Simulation summary

Sr2AlGaSi2H2 (Pm) / LDA / calculated band gap 0.2 eV